Computed values

Compound, System, Theory, Remark, Desorption energy (E_des) of the etch product [eV]
clean α-Fe₂O₃(01-12) surface, "reaction Fe(OCH3)3* + 3 H* (on O) → Fe vacancy holding 3 H + Fe(OCH3)3(g) at a top Fe atom (originally bonded to 5 O), 1.35 nm² surface cell", rev-vdW-DF2//r2SCAN+rVV10, not checked against measurements, 3.14
α-AlF₃(01-12) with an added AlF₃ monomer, "reaction Al(NH2)* + 2 F* → AlF2(NH2)(g) at the added Al atom (originally bonded to 5 F), 1.92 nm² surface cell", RPBE//r2SCAN+rVV10, not checked against measurements, 2.26
ZnF₂(110) with an extra ZnF₂ formula unit, "reaction ZnBr2* → ZnBr2(g) at the added Zn atom (originally bonded to 5 F), 1.65 nm² surface cell", RPBE//r2SCAN+rVV10, not checked against measurements, -0.05
β-ZrF₄(100) + 1 ZrF₄ unit, "reaction ZrBr2* + 2 F* → ZrF2Br2(g) at the added Zr atom (originally bonded to 6 F), 1.54 nm² surface cell", HSE06-D3(BJ)//r2SCAN+rVV10, not checked against measurements, 1.45
NiCl₂(10-14) with an extra NiCl₂ formula unit, "reaction NiI* + Cl* → NiClI(g) at the added Ni atom (originally bonded to 4 Cl), 1.44 nm² surface cell", HSE06-D3(BJ)//r2SCAN+rVV10, not checked against measurements, 1.60
ScF₃(100) (5-fold-coordinated site), "reaction Sc(CH3CN)2* + 3 F* → Sc vacancy + ScF3(CH3CN)2(g) at a top Sc atom (originally bonded to 5 F), 1.62 nm² surface cell", r2SCAN+rVV10, not checked against measurements; a state may be metastable; includes a rearrangement of the surface; the vacancy's form may be peculiar to r2SCAN+rVV10, 5.48
amorphous ZrF₄, "reaction Zr(py)2* + 4 F* → Zr vacancy + ZrF4(py)2(g) (py = pyridine) at a top Zr atom (originally bonded to 6 F), 1.39 nm² surface cell", RPBE//r2SCAN+rVV10, not checked against measurements; one site of one small amorphous model, 1.09
HfF₄(-111) surface, "reaction Hf(CH3)* + 3 F* → Hf vacancy + HfF3(CH3)(g) at a top Hf atom (originally bonded to 6 F), 1.78 nm² surface cell", rev-vdW-DF2//r2SCAN+rVV10, not checked against measurements, 2.20
chlorinated m-HfO₂(-111) with 9.2 Cl/nm², "reaction Hf(CF3COO)4* → Hf vacancy + Hf(CF3COO)4(g) at a top Hf atom (originally bonded to 4 O and 3 Cl), 1.31 nm² surface cell", HSE06-D3(BJ)//r2SCAN+rVV10, not checked against measurements; includes the strain of a crowded layer; may include a rearrangement of the surface, 3.24
"fluorinated beta-Ga₂O₃(010), 11.6 F/nm²", "reaction Ga(NH2)3* → Ga vacancy + Ga(NH2)3(g) at a top Ga atom (originally bonded to 3 F and 2 O), 1.37 nm² surface cell", rev-vdW-DF2//r2SCAN+rVV10, "not checked against measurements; a state may be metastable; the surface is metastable, as it has a lower form", 5.51
sixfold-coordinated site on GaF₃(01-12), "reaction Ga(OCH3)2* + F* → Ga vacancy + GaF(OCH3)2(g) at a top Ga atom (originally bonded to 6 F), 2.01 nm² surface cell", ωB97M-V//r2SCAN+rVV10, not checked against measurements; a state may be metastable, 5.22
CdF₂(111) surface, "reaction Cd(NMe2)2* → Cd vacancy + Cd(NMe2)2(g) at a top Cd atom (originally bonded to 7 F), 1.50 nm² surface cell", r2SCAN+rVV10, not checked against measurements; a state may be metastable, 3.98
InF₃(01-12) surface, "reaction In(N2H4)2* + 3 F* → In vacancy + InF3(N2H4)2(g) at a top In atom (originally bonded to 6 F), 1.17 nm² surface cell", r2SCAN+rVV10, not checked against measurements; a state may be metastable, 5.14
NiF₂(110) surface, "reaction Ni(HCOO)* + F* → Ni vacancy + NiF(HCOO)(g) at a top Ni atom (originally bonded to 5 F), 1.20 nm² surface cell", ωB97M-V//r2SCAN+rVV10, not checked against measurements, 6.11
SrF2(111), "reaction Sr(TMEDA)* + 2 F* → Sr vacancy + SrF2(TMEDA)(g) (TMEDA = tetramethylethylenediamine) at a top Sr atom (originally bonded to 7 F), 1.29 nm² cell", HSE06-D3(BJ)//r2SCAN+rVV10, not checked against measurements, 6.27
BaF₂(111) surface, "reaction Ba(py)2* + 2 F* → Ba vacancy + BaF2(py)2(g) (py = pyridine) at a top Ba atom (originally bonded to 7 F), 1.48 nm² surface cell", RPBE//r2SCAN+rVV10, not checked against measurements; a state may be metastable, 3.20